1. YZr2Rh3 (P4/mmm): DFT-r2SCAN shortest Zr–Rh bond length 2.75 Å, shortest Y–Rh bond length 3.07 Å
2. LaCo₂Al (P6₃/mmc, #194): DFT-r2SCAN shortest Co–Al bond length 2.44 Å, shortest La–Co bond length 2.75 Å